First-principles data

ordered Rb2Se0.5Te0.5 in R-3m by DFT-PBEsol => ΔH_f -1.02 eV atom⁻¹